First-principles data

formula & case & functional & remark & d$_{avg}$ of the bonds involved in the stretching mode [Å] \\
\hline
α-cristobalite SiO2(101) with 4.9 single silanols per nm² & band of the symmetric Si-N stretch of N bonded to two C and Si (mixed with the Si-C stretch of CH3 bonded to Si; symmetric N-C stretch of CH3 bonded to N; one mode per cell) at the reacting site after the step O-H* + SiMe2(NMe2)2 → O-SiMe(NMe2)2* + CH4, 1.6 nm² cell & DFT-PBEsol & the product may have lower forms & 1.754 \\